First-principles data

rev-vdW-DF2 predicts that the reaction SiHCl3* → SiHCl2* + Cl* on Si-terminated MnP-type RhSi(011) (axes b < a < c) precovered with 3.8 CH2CHCH2 per nm² (slab cell with a surface area of 1.58 nm²) (remark: the layer has a lower arrangement that the search missed; the layer rearranges into a higher form than its reference, and a lower one may exist; the saddle is mainly another motion than the bond's breaking; further bonds break past the saddle) has a r(Cl···Si) of the scissile bond in the transition structure of 2.08 angstrom, an absolute value of the transition-state imaginary frequency, frozen slab of 89 cm⁻¹, a net QTAIM charge on the adsorbate in the transition state of -0.13 e and a zero-point energy correction to the forward activation energy of -0.05 eV. rev-vdW-DF2 gives the reaction cyclo[CH(SiCl3)CHCHCHCH]* → cyclo[CH(SiCl2)CHCHCHCH]* + Cl* on Si-terminated HfSi(210) (axes b < c < a) a r(Cl···Si) of the scissile bond in the transition structure of 2.15 angstrom, an absolute value of the transition-state imaginary frequency, frozen slab of 95 cm⁻¹, a net QTAIM charge on the adsorbate in the transition state of -0.86 e and a zero-point energy correction to the forward activation energy of -0.05 eV.